First-principles data

At the GGA-PBE level, a neutral P-on-Nb antisite (site 1 of 3) in TaNb3AsP3 in Cm (24-atom cell) shows an electronic density of states near the Fermi level (within about 0.4 eV) of 0.394 states/eV per atom. At the AM05 level, fluorite-type Sn2Pt(111) surface in Fm-3m, No. 225 (7.4 Å film) (remark: doubtful: it includes the strain energy of another functional's geometry) shows a surface energy γ of 0.58 J m⁻². At the GGA-PBE level, Sb incorporated on the Sn sublattice (next to 1 Si and 3 Sn) in Sn2GeSi in R3m, No. 160 (1 in 14) shows a ΔE_sub of 0.10 eV. At the r²SCAN level, N incorporated on the O sublattice (site 4 of 5) in La2Si2O7 in P21/m, No. 11 (1 in 28) shows a net magnetic moment of the simulation cell (spin only) of 1 Bohr magnetons and a largest local spin magnetic moment μ_spin of 0.533 Bohr magnetons.